Calculated properties

SrRbCO3F in P-6m2, No. 187, (11-20) surface plane, 5.3 Å slab by r2SCAN+D3(BJ) → electron affinity χ 1.17 eV
Al2Ga2P2AsSb in Cm, (010) surface, 10.0 Å film by DFT (PBEsol) → electron affinity χ 4.50 eV